Crystal  Case  Theory  Remark  Core-level O 1s binding-energy shift (relative to its element's mean in the defect-free film) [eV]
a-InGaZnO₄ at a low density of 5.24 g/cm³  O atom (neighbours Ga at 1.87 Å (which has 4 O), In at 2.06 Å (4 O), Zn at 2.14 Å (4 O); 2.46 Å from the defect) at an O vacancy (charge +2; the missing O was bonded to 2 Ga and 1 Zn; nearest metals Zn at 1.7 Å, Ga at 2.6 Å, Ga at 2.8 Å, Ga at 3.6 Å and Ga at 3.7 Å)  HSE06 ΔSCF on r²SCAN geometries  not checked against measurements; a learned potential made the glass; includes a lasting rearrangement of the glass; without the cell's charged background, about 0.2 eV higher per unit of positive charge  1.00